DFT results

BiHf3Pd3Sb2 [P-62m] by DFT-PBEsol (remark: doubtful: the cell and its end members may not have kept one structure) → energy of mixing ΔE_mix (reference states: HfPdSb and HfPdBi, both in space group P-62m) -13.92 meV atom⁻¹